Re on Si's site in beta-Si3N4 in P63/m (net spin 1 μB at charge 0 and 0 μB at charge -1) was studied in DD-r²SCAN (remark: such barriers missed their lab check, and real ones can be far lower), where its classical electron capture barrier at charge 0 from the configuration coordinate diagram equals 1.85 eV and its Marcus electron-capture barrier, q = 0 equals 1.74 eV.
Within HSE06 hybrid DFT, interstitial H next to interstitial N in monoclinic HfO2 in P21/c (net spin 1 μB at charge -1 and 0 μB at charge -2, in a metastable form at charge -2) (remark: one charge is never the lowest (negative U); the same atoms are lower as another defect; such barriers missed their lab check, and real ones can be far lower) is found to have a classical electron capture barrier at charge -1 from the configuration coordinate diagram of 0.19 eV and a Marcus electron-capture barrier, q = -1 of 0.23 eV.